Calculated properties

In2AsP (110)/Ta interface by r2SCAN with HSE06 band edges (remark: this method failed a lab check: a barrier's change between two contacts on one III–V crystal; this method failed a lab check: a barrier's change between two nitrides or other such compounds on Si or Ge) → electron barrier height 0.128 eV, hole barrier height 0.622 eV
orthorhombic NiGe (101) on tetragonal GeO2 (110) by r2SCAN+rVV10 (remark: this method failed a lab check: work of separation) → ideal work of separation (W_sep) 1.40 J/m^2
face-centered cubic Ag (110) on cubic Li3Sb (110), coincidence cell 2 by r2SCAN+rVV10 (remark: this method failed a lab check: work of separation) → ideal work of separation (W_sep) 1.22 J/m^2
fcc Au (100) on tetragonal SnF4 (001) by r2SCAN+rVV10 → shortest distance across the interface 3.10 Å, interfacial dipole energy -1.84 eV